1. pristine Mo(110), C atom (bonded to O and Co) of intact adsorbed Co(CO)3(NO), coverage 0.89 per nm²: PBEsol ΔSCF on r2SCAN+rVV10 geometries (remark: its lab check passed, but had no case like this) C 1s core-level binding energy (CLBE, Fermi-level reference, aligned to one measured peak) 285.88 eV
2. Al substituting for Mo at the coincidence interface of tetragonal MoSi2(110) with Si-terminated 3C-SiC(111), one solute atom per 0.71 nm², matched at 4:9 surface cells, rotated by 0.1°, SiC strained by -2% and -2.3%: r2SCAN (remark: this method missed its lab check; an idealized interface, with no sites tried inside the SiC) change in Griffith work of interfacial separation per solute atom (Rice-Wang, negative if embrittling), solute on the MoSi2 fracture surface -0.90 eV, solute effect on work of separation, ΔW_sep per unit area, solute on the MoSi2 cleavage surface -0.20 J/m²
3. the product complex of the gas-phase oxygen transfer IrCl3 + N2O → IrOCl3 + N2, triplet: ωB97X-D3(BJ) relative entropy at 298 K and 1 bar (vs. separated reactants) -83.4 J/(mol K), r(Cl-O) for the shorter additional inter-reactant bond 3.53 angstrom, bond order (Mayer) of the shorter extra chlorine–oxygen bond joining the two reactants 0.14, r(Cl-O) for the longer additional inter-reactant bond 3.54 angstrom, MBO(Cl–O) for the longer additional inter-reactant bond 0.14, Hirshfeld partial charge summed over the first reactant's atoms 0.19 e
4. hydroxylated anatase TiO2(001), with 4.7 terminal OH per nm², F atom (bonded to B; one of 3 alike) of intact adsorbed BF3, coverage 0.78 per nm²: PBEsol ΔSCF on r2SCAN+rVV10 geometries (remark: its lab check passed, but had no case like this; the real surface's full reconstruction is left out) E_B(F 1s) (adsorbate-free surface E_vac = 0, calibrated to one experimental line) 691.07 eV
5. N2O* → NO* + N* on Ru(0001) at a p-cymene precoverage of 0.6 nm⁻², 1.59 nm² cell, cymene: p-cymene: harmonic transition-state theory on RPBE//rev-vdW-DF2 log10(k_f/s⁻¹) at 200 °C 12.3, log10(k_f/s⁻¹) at 300 °C 12.4, log10(k_f/s⁻¹) at 400 °C 12.5, log10 of the reverse rate constant in s⁻¹ at 300 °C, per site at unit coverages -7.7
6. germanium (space group Fd-3m, no. 227), undissociated screw dislocation with interstitial O at its core,, Burgers vector 1/2⟨110⟩, line along ⟨110⟩, core structure: glide set, reconstructed with a double period, one defect per 16.1 Å of line: HSE06 on r2SCAN geometries (remark: the same calculation in r2SCAN missed its lab check in Si; an electronic state is unsure) defect–dislocation binding energy for q = 0, positive for attraction 1.31 eV
7. amorphous form of InGaZnO4, O atom (bonded to 2 Ga and 1 Zn; to 1 In, 1 Ga and 1 Zn without the defect; 2.12 Å from the defect) at an O vacancy holding one H (charge -1; as H on metal; the missing O was bonded to 1 In, 2 Ga and 1 Zn; nearest metals Zn at 1.9 Å, Ga at 1.9 Å, In at 2.5 Å, Ga at 2.9 Å and Ga at 3.1 Å): LAK on r2SCAN geometries (remark: such values missed their lab check; a learned potential made the glass; it may ionize in a larger cell; metals trap two of the electrons, and in HSE06 such forms are almost never as stable as charge +1; includes a lasting rearrangement of the glass) ¹⁷O quadrupolar coupling constant C_Q 4.47 MHz
8. gaseous TaH2(SiH3)Cp2: ωB97X-D3(BJ) permanent electric dipole moment (μ) 5.20 D
9. hydroxylated (001) face of monoclinic-phase HfO2 bearing 7.6 bridging OH groups per square nanometer, intact adsorbed N2H4, coverage 0.95 per nm²: r2SCAN on r2SCAN+rVV10 geometries vacuum level (VL) shift due to the adsorbate, referenced to the adsorbate-free surface -0.99 eV
10. amorphous InZnO_x (In/Zn = 1/3), In atom (with a share of the trapped electrons; neighbours O at 2.21, 2.24 and 2.31 Å; nearest metal Zn at 2.84 Å; 2.73 Å from the defect) at interstitial H (charge -1; as a hydroxyl; nearest metals Zn at 2.3 Å, Zn at 2.4 Å, Zn at 2.4 Å, In at 2.7 Å and Zn at 2.8 Å): HSE06 on r2SCAN geometries (remark: such values missed their lab check, which had only other elements; a learned potential made the glass; it may ionize in a larger cell; metals trap two of the electrons, and in HSE06 such forms are almost never as stable as charge +1; includes a lasting rearrangement of the glass) ¹¹⁵In quadrupolar coupling constant C_Q 338 MHz, η_Q 0.51
11. amorphous In-Ga-Zn oxide (In:Ga:Zn = 1:2:1), O atom (bonded to 2 In, 1 Ga and 1 Zn; 3.98 Å from the defect) at interstitial H (charge +1; as a hydroxyl; nearest metals Zn at 2.3 Å, In at 2.4 Å, Ga at 2.6 Å, In at 2.6 Å and Ga at 2.8 Å): r2SCAN (remark: such values missed their lab check; a learned potential made the glass; the sign means little, as η is near 1) ¹⁷O quadrupolar coupling constant C_Q -2.74 MHz, η_Q 0.92
12. an O vacancy near the interface of amorphous La2O3 on amorphous HfO2, 1.3 Å into the amorphous HfO2 from interface 1, at a site bonded to 3 Hf + 1 La: TASK (remark: one site in one model; a metastable level in HSE06; the same calculation in HSE06 missed its lab check) E(0/-1) − E_V, with E_V of amorphous La2O3 3.75 eV
13. thermal (non-plasma) ALD of TiSi2 on the Si/Ti-terminated C54-TiSi2(131) surface (lattice axes a < b < c), TiCl4 first, then Si2H6, doses: 10 Pa for 2 s then 100 Pa for 10 s, with 5 s purges: a mean-field microkinetic model on optB88-vdW//rev-vdW-DF2 (worse than guessing on published processes) (remark: this model missed its lab check; some by-products' volatility is assumed; saturation is unsure, as dense layers rebuild the surface; no growth of TiSi2; that may be false, as this functional puts deposition too far uphill) net Si growth per cycle at 400 °C 0.048 atoms/nm², net Ti growth per cycle at 400 °C 0.024 atoms/nm²
14. SiI3OC(CH3)(CHC(CH3)(O)) adsorbed on Ni/Si-terminated NiSi(010) (axes b < a < c): RPBE//rev-vdW-DF2 (remark: the same calculation in rev-vdW-DF2 missed its lab check; a lower, chelated state may have been missed; may include a sideways shift of the top layer, which this method favours) adsorption energy (negative values indicate binding) -0.36 eV, formation energy with gas-phase CH4, H2O, SiH4, HI and H2 molecules as reference 4.08 eV
15. amorphous InZnO_x (In/Zn = 1/5), Zn atom (bonded to 5 O at 1.89 to 2.46 Å), defect-free, quenched sample 4: LAK on r2SCAN geometries (remark: such values missed their lab check; a learned potential made the glass) ⁶⁷Zn NQCC (C_Q) -20.3 MHz
16. zinc-blende indium monophosphide (space group F-43m, no. 216), vacancy-Se pair (V_{In}–Se_{P}), in its lowest form at each charge: r2SCAN (remark: the spin is unsure) E(0/1−) - E_VBM 0.23 eV, pressure dependence of the (0/-1) level above E_V, d(E_T − E_V)/dP -18 meV/GPa, pressure coefficient of the depth of the (0/-1) charge transition level below the conduction band edge 103 meV/GPa
17. aluminium nitride (space group P6_3mc, no. 186), Mg_Al at the perfect basal screw dislocation, Burgers vector 1/3⟨11-20⟩, line along ⟨11-20⟩, core structure: shuffle set, in the middle of a six-membered ring, one defect per 12.4 Å of line: r2SCAN d_NN(Mg) at the dislocation core, q = -1 2.06 angstrom, Löwdin Q(Mg), core site, charge state -1 1.66 e, core-centre distance of the minimum-energy site, charge -1 1.3 angstrom, excess Voronoi volume, in the undecorated dislocation core, of the lowest-energy site for defect charge -1 3.4 %
18. Ta4N5 (space group I4/m, no. 87), O interstitial, most stable site, O next to 3 Ta and 4 N, O taken from H2O with release of H2: r2SCAN (remark: not checked against measurements) heat of solution without zero-point correction 3.06 eV, solution energy E_sol including zero-point energy 2.87 eV
19. amorphous In-Ga-Zn oxide (In:Ga:Zn = 2:3:1), nearest metal to an H on metal at an O vacancy holding one H (charge -1; with two electrons trapped on metals): r2SCAN (remark: such values missed their lab check, which had only other elements; a learned potential made the glass; most sites are probably less stable than at charge +1) mean magnitude of the ¹¹⁵In quadrupolar coupling constant C_Q over 5 sites where that atom is In 329 MHz, lowest absolute value of C_Q(¹¹⁵In) across 5 sites occupied by indium 192 MHz, maximum magnitude of the ¹¹⁵In quadrupolar coupling constant C_Q over 5 In sites 446 MHz, spread (1 s.d.) in the absolute value of the nuclear quadrupole coupling constant C_Q of ¹¹⁵In among 5 sites where the atom is indium 93 MHz
20. amorphous GaZnO_x (Ga/Zn = 1/1), O atom (bonded to 2 Ga and 1 Zn; 2.50 Å from the defect) at interstitial H (charge -1; as H on metal; nearest metals Zn at 1.7 Å, Zn at 1.7 Å, Zn at 2.8 Å, Zn at 3.1 Å and Ga at 3.2 Å): HSE06 on r2SCAN geometries (remark: such values missed their lab check; a learned potential made the glass; usually not the lowest form at this charge) ¹⁷O quadrupolar coupling constant C_Q 5.63 MHz
21. clean (111)-oriented Cu2O surface, surface Cu atom (bonded to O, and to O of the adsorbate; 0.6 Å below the adsorbate-free surface's top heavy atom) beside reacted CF3COOH (split into C2F3O2 (on Cu) and H (on O)), coverage 0.81 per nm²: HSE06 ΔSCF on r2SCAN+rVV10 geometries (remark: its lab check passed, but had no case like this; another termination may be more stable; the surface is metastable, as it has a lower form; includes a rearrangement of the slab; other products may be lower; less sure for a transition metal in a compound) Cu 2p3/2 binding energy shift relative to the substrate peak 0.18 eV
22. clean (100)-oriented MgO surface, N atom (bonded to C and W) of intact adsorbed W(NtBu)2(NMe2)2, coverage 0.57 per nm²: HSE06 ΔSCF on r2SCAN+rVV10 geometries (remark: its lab check passed, but had no case like this; less sure, as electrons probably drifted into a level that the hole pulls down) E_B(N 1s) (adsorbate-free surface E_vac = 0, calibrated to one experimental line) 401.66 eV
23. O-deficient site (V_O) with added H close to the a-Al2O3/a-SiO2 interface, 2.1 Å into the amorphous Al2O3 from interface 1: HISS (remark: one site in one model; an unsure charge correction; a lower structure may be missing; not checked against measurements) detachment energy of hydrogen as a free atom when the Fermi level lies at midgap of amorphous Al2O3 1.96 eV
24. wurtzite CdS (P6₃mc) with an Al-for-Cd substitution of 6.25%, 1.2×10²¹ per cm³, periodic array of neutral dopants, at the undoped r2SCAN+rVV10 lattice, no spin-orbit coupling: r2SCAN (remark: not checked against measurements) number of free electrons per dopant atom 1